Computed values

Compound & Symmetry & Case & Functional & Heat of solution of Ni [eV] & Heat of solution of Ni at saturation [eV] & Change of volume by one atom of Ni [Å³] \\
\hline
Ir2Si & Pnma & dilute Ni solute & DFT-r2SCAN & 0.05 & 0.09 & -3.0 \\
rhombohedral ZrTi$_{2}$C$_{2}$ & R$\bar{3}$m & isolated Ni solute atom & DFT-r2SCAN & -0.13 & 0.75 & 5.5 \\
Ti3InC2 & P63/mmc & dilute Ni solute & DFT-r2SCAN & 0.60 & 1.11 & -7.4 \\
Nb2N3 & Pnma & dilute Ni solute & DFT-r2SCAN & 1.83 & 1.83 & -0.9 \\